Computed values

trieuropium tetrasulfide (Eu$_{3}$S$_{4}$) in I$\bar{4}$3d, no. 220 / r2SCAN+D3 / formation energy: -2.25 eV per atom
diopside (calcium magnesium disilicate) in C2/c, no. 15 / vdW-DF2 / formation energy: -3.18 eV per atom; vs expt.: formation enthalpy = -3206.2 kJ/mol (diopside, 298 K)